Computed values

Q: What does GGA-PBEsol give for the band of the scissor of AsH2 bonded to Ge (one mode per cell) at the reacting site after the step AsH3(g) → AsH2* + H* (at neighbouring atoms of two dimers in one row (bare Ge and bare Ge)) on silicon (001) (clean, 2x1 reconstruction) (2.4 nm² surface cell) (remark: not checked against measurements; the product may have lower forms)?
A: The infrared intensity (per cell, field normal to the surface) is 0.0 km/mol.

Q: What does rev-vdW-DF2 give for the band of the scissor of CH2 bonded to C and Si (one mode per cell) at the reacting site after the step O-H* + Si(nPr)(OMe)3 → O-Si(nPr)(OMe)2* + MeOH on amorphous SiO2 with 4.1 OH/nm² (1.5 nm² surface cell) (remark: not checked against measurements; one small patch, and a learned potential made the glass; the product may have lower forms)?
A: The infrared intensity (per cell, field normal to the surface) is 2.2 km/mol.